| formula | space group | theory | electronic contribution to the dielectric constant from r2SCAN |
|---|---|---|---|
| orthorhombic F4Li7NbO4 | #42 | r2SCAN | 3.09 |